Sn<sub>3</sub>Si<sub>5</sub>C<sub>4</sub>Ge<sub>4</sub> in Cm, monoclinic | DFT-LDA (remark: doubtful: it includes the strain energy of another functional's geometry) | energy relative to the composition-weighted average of Si<sub>2</sub>CGe and Sn<sub>2</sub>CGe in their Pmc21 forms -29.71 meV atom⁻¹
(100) SnSeTe surface in C2/m, monoclinic, 17.5 Å thick layer | GGA-PBEsol | surface formation energy 0.1 J m-2
BaCa3O4 in Pm-3m | RPA@r2SCAN (remark: doubtful: the cell and its end members may not have kept one structure) | energy relative to the composition-weighted average of BaO and CaO in their Fm-3m forms 178.2 meV atom⁻¹
(110) TiIrZnGa surface in F-43m, cubic, 10.8 Å thick layer | GGA-PBEsol | electron work function 4.5 eV
(001) SrCa<sub>2</sub>Ir surface in Cmcm, orthorhombic, 4.6 Å thick layer | GGA-PBEsol | density of electronic states g(E) within roughly 0.2 eV on either side of the Fermi level 0.568 states/eV per atom
Mo<sub>3</sub>RuC<sub>2</sub>N<sub>2</sub> in P-3m1, trigonal, molybdenum-site tungsten (W<sub>Mo</sub>) (next to 3 C and 3 N), 1 out of 12 | r2SCAN+SOC | density of electronic states g(E) within roughly 0.4 eV on either side of the Fermi level 0.531 states/eV per atom
(11-20) Ta<sub>4</sub>C<sub>2</sub>SbAs surface in P-6m2, hexagonal, 6.6 Å thick layer | r2SCAN+SOC | electron work function 4.3 eV
LaCr<sub>2</sub>P<sub>2</sub> in I4/mmm, tetragonal | GGA-PBEsol | transverse acoustic velocity v<sub>T</sub> in polycrystalline form 2.753 km/s | θ<sub>D</sub> from the mean sound velocity 362.1 K
Cu<sub>2</sub>ZrTe<sub>3</sub> in C2/m, monoclinic, tellurium-site bromine (Br<sub>Te</sub>) (next to 2 Cu and 2 Zr), 1 out of 12 | HSE | density of electronic states g(E) within roughly 0.4 eV on either side of the Fermi level 0.178 states/eV per atom
HfZr<sub>2</sub>S<sub>2</sub>Te<sub>3</sub>Se in Cm, monoclinic | rVV10 | E<sub>form</sub> -1.2 eV per atom
Cu<sub>3</sub>BiO<sub>4</sub> in Pm-3n, cubic, neutral interstitial hydrogen (H<sub>i</sub>), 32-atom host supercell, chemical potentials taken from the elemental phases | GGA-PBEsol | formation energy 0.2 eV
Co<sub>3</sub>Ni in Pmmn, orthorhombic | DFT-LDA | magnetic moment per atom 1.4 μB/atom